First-principles data

Calculations on RbThCuS3 (Cmcm) with SevenNet-0 (machine-learned potential) (remark: without LO-TO splitting) yield an ω_max(Γ) of 308 cm-1. Calculations on graphite (carbon) (P6_3/mmc) (+1% (0001) biaxial strain) with LDA (remark: without LO-TO splitting) yield an ω_max(Γ) of 1552 cm-1. Experimentally, unstrained C (graphite, P63/mmc) has a highest zone-centre phonon of 1588 cm⁻¹ (E2u intralayer mode, IR active, infrared reflectance).